We ran DFT (r2SCAN) on Ta6Y3ON11 (space group Cm) (intermediate pair) and found that its a-axis length is 10.15 Å, its b is 9.380 Å, its c-axis length is 10.32 Å and its shortest O–O distance is 4.109 Å.